Simulation summary

Crystal	Space group	Case	Functional	Remark	Result
RuIr2Cu2Al4	C2	Mn substituting for Ru, 1 in 4	DFT-LDA	-	density of states within about 0.4 eV of the Fermi level 0.642 states/eV per atom; spin polarisation near the Fermi level 4.12 %; net spin moment of the cell 2.317 μB; largest spin moment on one atom 1.460 μB
Zr2Ge	-	thin (101)-oriented layer, ca. 10 Å thick, outermost germanium exchanged for silicon	DFT (PBEsol)	-	work function 3.44 eV
SrRh2SiGe	I4mm	Pb_Ge, on 1 of 5 sublattice sites	r2SCAN meta-GGA	-	density of states within about 0.4 eV of the Fermi level 0.321 states/eV per atom
MoIr(110) surface	P4/mmm	9.7 Å thick film	HSE06 hybrid DFT	doubtful: it includes the strain energy of another functional's geometry	surface energy 3.61 J/m²
Rb2LaOsO6	Fm-3m	(110) surface, 12.1 Å film	optB88-vdW	-	work function 3.75 eV
MnFe2Ni2	R-3m	-	MEAM (force field)	-	lowest optical phonon at the zone centre (negative if imaginary) 174.7 cm⁻¹
LaAuSb	P63/mmc	Sn substituting for Sb, 1 in 12	optB86b-vdW	doubtful: it includes the strain energy of another functional's geometry	substitution energy 0.47 eV
CsRbMgSn	Amm2	P substituting for Sn (site 1 of 2), 1 in 8	PET-OMat-S (machine-learned potential)	-	substitution energy -0.39 eV
IrCo7	Fm-3m	neutral Va_Co (next to 10 Co and 2 Ir), 32-atom simulation cell	r2SCAN meta-GGA	-	mean outward shift of the defect site's first shell of neighbours -0.018 Å; largest shift of a host atom 0.045 Å
Pd2CuIn	I4/mmm	neutral Pd_Cu, 32-atom simulation cell	DFT (PBEsol)	-	density of states within about 0.4 eV of the Fermi level 0.277 states/eV per atom
Ga4P3Sb	Cm	(010) surface, 7.9 Å film	HSE06 hybrid DFT	-	calculated smallest direct gap 2.085 eV
IrRhPd(0001) surface	P-3m1	13.3 Å thick film	DFT (PBEsol)	-	work function 5.19 eV